1. amorphous InGaZnO4 with a low mass density of 5.53 g cm⁻³, H on metal at an O vacancy holding two H (charge +2): LAK on r2SCAN geometries (remark: such values missed their lab check, which had only other elements; a learned potential made the glass; some sites include a lasting rearrangement of the glass) size of the quadrupole coupling C_Q of ²H (mean over 8 sites) 0.062 MHz, size of the quadrupole coupling C_Q of ²H (lowest of 8 sites) 0.031 MHz, size of the quadrupole coupling C_Q of ²H (highest of 8 sites) 0.079 MHz, scatter (1σ) of the size of the quadrupole coupling C_Q of ²H (over 8 sites) 0.016 MHz
2. NbBr5 adsorbed on the Si-terminated NbSi2(10-12) surface: detailed balance with unit sticking on r2SCAN+rVV10//rev-vdW-DF2 (remark: the same calculation in rev-vdW-DF2 missed its lab check on binding energies; some starts fell apart, so it may be short-lived) log10 of the desorption rate constant in s⁻¹ (200 °C) -12.7, log10 of the desorption rate constant in s⁻¹ (300 °C) -7.4, log10 of the desorption rate constant in s⁻¹ (400 °C) -3.7
3. In2O3 with an amorphous structure, O atom (bonded to 4 In; 3.39 Å from the defect) at interstitial H (charge -1; as H on metal; nearest metals In at 1.8 Å, In at 2.0 Å, In at 2.2 Å, In at 3.0 Å and In at 3.4 Å): r2SCAN meta-GGA (remark: such values missed their lab check; a learned potential made the glass; usually not the lowest form at this charge; includes a lasting rearrangement of the glass; the sign means little, as η is near 1) quadrupole coupling C_Q of ¹⁷O 2.16 MHz, field-gradient asymmetry η 0.92
4. shorted MIM structure with ruthenium-terminated RuAl(001) plates and a (001)-oriented P4mm PbTiO3 insulator, film: 17 cation layers, termination: PbO, electrodes: RuAl (CsCl prototype) strained to the film, model: abrupt single-domain: TASK on r2SCAN+rVV10 geometries (remark: not checked against measurements; the electrode is strained by up to 8.0%) out-of-plane electric field in the film (negative if it opposes the polarization) 0.5 MV/cm
5. gaseous CoCl(CO)3⁺, quartet, cation of: tricarbonylchlorocobalt: r2SCAN-D4//ωB97X-D3(BJ) (remark: a ground state's spin is unsure) electronic energy of the doublet relative to the quartet -0.23 eV
6. non-crystalline Si3N4 with 4.3 surface NH2 and 4.3 surface NH per square nanometer, reaction Mo(MeCp)(CO)2(NO) → Mo(MeCp)(CO)(NO)* + CO (Mo(MeCp)(CO)2(NO) = dicarbonyl(methylcyclopentadienyl)(nitrosyl)molybdenum) at a full inhibitor layer of acetic acid (bound by AcOH + NH2* → C2H3O2* + NH3; 4.3 per nm²), simulation cell cross-section 1.16 nm²: optB88-vdW//r2SCAN+rVV10 (remark: not checked against measurements; its edge-sharing tetrahedra may be unusually reactive; one patch of a glass that a learned potential made; the slab has a lower form) reaction energy (from the separated reactants to the adsorbed products) 0.95 eV, reaction energy (from the separated reactants to the separated products) 1.21 eV
7. pseudomorphic Cu/Fe(110): RPBE (remark: the same calculation in r2SCAN+rVV10 missed its lab check on wetting) energy per atom to add monolayer 1 from the unstrained bulk metal (negative if it wets) -0.17 eV, energy per atom to add monolayer 2 from the unstrained bulk metal -0.01 eV, energy per atom to add monolayer 3 from the unstrained bulk metal 0.05 eV, change in surface energy from the first monolayer, against the bulk metal -0.48 J/m², binding energy per atom of the first monolayer against free atoms (positive if bound) 3.21 eV, energy per atom to bury the first monolayer under the substrate's top layer 0.49 eV
8. La2Cu2In (P4/mbm), r2SCAN structure: r2SCAN + spin-orbit coupling + Boltzmann transport with a constant mean free path (remark: not checked against measurements) transverse orbital magnetoresistance Δρ/ρ (averaged over three axes, with field times mean free path at 100 T nm) 3.2 %, transverse orbital magnetoresistance Δρ/ρ (averaged over three axes, with field times mean free path at 1000 T nm) 61 %, longitudinal orbital magnetoresistance Δρ/ρ (averaged over three axes, with field times mean free path at 100 T nm) 1.1 %, longitudinal orbital magnetoresistance Δρ/ρ (averaged over three axes, with field times mean free path at 1000 T nm) 21 %
9. the gas-phase dissociative electron attachment e⁻ + SnF2(OH) → SnF(OH)⁻ + F: CCSD(T)//ωB97X-D3(BJ) (remark: not checked against measurements) thermochemical threshold energy at 0 K 1.92 eV
10. complexation equilibrium [Ni(H2O)6]²⁺ + C3H3N2⁻ ⇌ [Ni(C3H4N2)(OH)(H2O)4]⁺ + H2O in water, ligand, in any protonation state: pyrazole: ωB97M-V/SMD//B3LYP-D4 with no outer waters (remark: this method missed its lab check; the method's mean absolute error on like measurements is 8.1 log units) log10 of the binding constant at 25 °C 13.2, standard Gibbs energy of reaction at 25 °C -75.1 kJ/mol
11. polar orthorhombic (Pca21) Hf0.5Zr0.5O2 with Y on 12.5% of the cation sites and compensating vacancies on 3.12% of the O sites, Hf14Zr14Y4O62 SQS (one configuration), (111) film, in-plane strain 0% biaxial, single domain, long axis labelled 1, polarization axis labelled 3 with its sense taken from the fluorite parent: DFT (PBEsol) (remark: not checked against measurements) piezoelectric constant e33 -0.51 C/m², piezoelectric constant e31 0.20 C/m², piezoelectric constant e32 -0.93 C/m², piezoelectric constant e15 0.25 C/m², piezoelectric constant e24 0.79 C/m²
12. gas-phase conversion of Pt(CH3)2(CO)2 to Pt(CH3)Cl(CO)2 via protonolysis by HCl with release of CH4: transition-state theory with Eckart tunneling on ωB97M-V//ωB97X-D3(BJ) (remark: this method missed its lab check on rates) log10 of the reaction probability per collision (100 °C, high-pressure limit) -16.2, log10 of the reaction probability per collision (200 °C, high-pressure limit) -13.6, log10 of the reaction probability per collision (300 °C, high-pressure limit) -12.0, log10 of the reaction probability per collision (400 °C, high-pressure limit) -10.7
13. gas-phase dissociation Pd(allyl)2 → Pd(allyl) + allyl: r2SCAN-D4//ωB97X-D3(BJ) (remark: not checked against measurements) bond dissociation energy at 0 K 3.00 eV
14. cubic GaAs, interstitial arsenic (As_{i}), charge -1, atom: Ga with 4 As at 2.34 to 2.49 Å, 2.3 Å from the defect: PBEsol ΔSCF on r2SCAN geometries (remark: such values missed their lab check, which had only other elements; one k-point can split like atoms by about 0.3 eV) core-level Ga 2p binding-energy shift (relative to the perfect crystal) -0.53 eV
15. amorphous oxide of In and Ga in the atomic ratio 2:1, O atom (bonded to 1 In and 2 Ga; 3.72 Å from the defect) at interstitial H (charge +1; as a hydroxyl; nearest metals Ga at 2.3 Å, Ga at 2.5 Å, In at 2.7 Å, In at 3.1 Å and In at 3.3 Å): HSE06 on r2SCAN geometries (remark: such values missed their lab check; a learned potential made the glass; includes a lasting rearrangement of the glass) quadrupole coupling C_Q of ¹⁷O 6.07 MHz
16. amorphous InGaZnO_x (In/Ga/Zn molar ratio 2/1/1), O atom (bonded to 3 In and 1 Ga; 2.45 Å from the defect) at interstitial H (charge +1; as a hydroxyl; nearest metals Zn at 2.5 Å, Ga at 2.5 Å, In at 2.6 Å, Ga at 2.7 Å and In at 2.8 Å): HSE06 on r2SCAN geometries (remark: such values missed their lab check; a learned potential made the glass) quadrupole coupling C_Q of ¹⁷O -2.69 MHz
17. reaction CN* → C* + N* on Al-terminated γ-TiAl(110): r2SCAN+rVV10//rev-vdW-DF2 (remark: the same calculation in rev-vdW-DF2 missed its lab check; the slab's lower magnetic state isn't used) activation barrier from the adsorbed reactant 0.91 eV
18. amorphous oxide of Ga and Zn in the atomic ratio 1:1, Zn atom (bonded to 5 O; 2.54 Å from the defect) at interstitial H (charge -1; as a hydroxyl; nearest metals Ga at 2.4 Å, Ga at 2.5 Å, Zn at 2.5 Å, Ga at 2.7 Å and Ga at 2.9 Å): r2SCAN meta-GGA (remark: such values missed their lab check; a learned potential made the glass; metals trap two of the electrons, and in HSE06 such forms are almost never as stable as charge +1; includes a lasting rearrangement of the glass) quadrupole coupling C_Q of ⁶⁷Zn -15.5 MHz, field-gradient asymmetry η 0.74
19. (110) surface of molybdenum with a 2×1 superstructure of oxygen in threefold hollows at half-monolayer coverage, C atom (in CH3In; bonded to 3 H and In) of reacted InMe3 (split into CH3In (on Mo) and 2 × CH3 (on Mo)), coverage 0.89 × 10¹⁴ cm⁻²: PBEsol ΔSCF on r2SCAN+rVV10 geometries (remark: not checked against measurements; other products may be lower) core-level C 1s binding-energy shift (relative to C bonded to 3 H and In in gaseous InMe3, after adding the adsorbate-free surface's work function) -0.22 eV
20. monoclinic HfO2 (P21/c), gold replacing hafnium (AuHf), charge -2, spin 1/2, about C1 symmetry, nucleus: O with 4 Hf at 2.10 to 2.29 Å, 4.47 Å from the atom with the most spin: DD-PBE0 on HSE06 geometries isotropic ¹⁷O hyperfine coupling a -5.42 MHz, axial ¹⁷O hyperfine coupling b (A∥ = a + 2b) -1.71 MHz, quadrupole coupling eQVzz/h of ¹⁷O -0.69 MHz, net spin on the atom (in its Voronoi cell) 0.010 electrons
21. one H sitting in an O vacancy of amorphous In-Zn oxide having In:Zn = 1:1, mean value over the sites: HSE06 (relaxed in HSE06) (remark: a learned potential made the glass; not checked against measurements) reaction energy per H of filling the vacancy from H2 gas (negative if favourable) (charge 0 when empty and +1 when filled, Fermi level at the conduction band minimum) -0.55 eV, reaction energy per H of filling the vacancy from H2 gas (negative if favourable) (charge +2 when empty and +1 when filled, Fermi level at the conduction band minimum) -0.33 eV
22. the reaction CH2CNHCH2* → CH2CNHCH* + H* on Ru(0001): harmonic transition-state theory on r2SCAN+rVV10//rev-vdW-DF2 (remark: the same calculation in rev-vdW-DF2 missed its lab check on barriers) log10 of the forward rate constant in s⁻¹ (200 °C) 10.1, log10 of the forward rate constant in s⁻¹ (300 °C) 10.7, log10 of the forward rate constant in s⁻¹ (400 °C) 11.1, log10 of the backward rate constant in s⁻¹ (300 °C, per site at unit coverages) 7.7
23. amorphous In-Ga-Zn oxide (In:Ga:Zn = 1:1:2), Zn atom (bonded to 5 O at 1.98 to 2.12 Å), defect-free, quenched sample 6: LAK on r2SCAN geometries (remark: such values missed their lab check; a learned potential made the glass) quadrupole coupling C_Q of ⁶⁷Zn 24.8 MHz
24. MoO(HCl)(NH)Cl3 on Mo/N-terminated β-Mo2N(001): optB88-vdW//rev-vdW-DF2 (remark: the same calculation in rev-vdW-DF2 missed its lab check; some starts fell apart, so it may be short-lived) formation energy (against Mo(s), HCl(g), NH3(g), H2O(g) and H2(g)) -5.76 eV